{"compound": "LaNbO4", "space_group": "I41/a", "system": "Nb vacancy", "method": "HSE06", "charge-state transition level (0/−2) referenced to the VBM [eV]": 2.53, "charge-state transition level (0/−2) under the CBM [eV]": 3.24}